Simulation summary

- the gas-phase dissociation n-C3F7I⁺ → CF3CF2CFI⁺ + F, parent molecule: heptafluoro-1-iodopropane: ωB97M-V//ωB97X-D3(BJ) (remark: not checked against measurements) ΔE$_{diss}$(0 K) 3.33 eV
- one additional O atom incorporated in an amorphous MoN matrix, mean over cells, most stable site half filled in equilibrium with ideal triplet O2 gas: DFT (r2SCAN) (remark: not checked against measurements; a most stable site has a host atom moved to another place, and a lower one may have been missed; a learned potential made the glass) common logarithm of the gas pressure p (bar) at 25 °C -95.1, common logarithm of the gas pressure p (bar) at 100 °C -74.1, common logarithm of the gas pressure p (bar) at 400 °C -36.9
- LuAlB$_4$ (Cmmm), r2SCAN structure, axes c < a < b: r²SCAN+SOC + Boltzmann transport with a constant relaxation time (remark: the same calculation in r2SCAN missed its lab check on Hall coefficients for a constant mean free path; so anisotropic that a polycrystal's value can lie far from the mean) low-field ordinary Hall constant at 295 K for a field applied along the a direction (positive if hole-like) -0.932 ×10⁻¹⁰ m³/C, ordinary R$_H$ (B ∥ b, B → 0, 295 K) 2.65 ×10⁻¹⁰ m³/C, ordinary weak-field Hall coefficient at 295 K with the field along the c axis (negative for electron-like carriers) -6.05 ×10⁻¹⁰ m³/C, direction-averaged ordinary low-field Hall coefficient R$_H$ at 295 K (negative for electrons) -1.44 ×10⁻¹⁰ m³/C
- Si, Os interstitial ($\mathrm{Os_{i}}$), charge -1, spin 1/2, about D2d symmetry, nucleus: Si with 4 Si at 2.35 to 2.36 Å, 5.95 Å from the atom with the most spin, mean of 4 alike: PBEsol on HSE06 geometries (remark: the isotropic part lacks core polarization) isotropic hyperfine interaction with the ²⁹Si nucleus 1.26 MHz, silicon-29 dipolar hyperfine coupling constant (A∥ − A$_{iso}$)/2 -0.08 MHz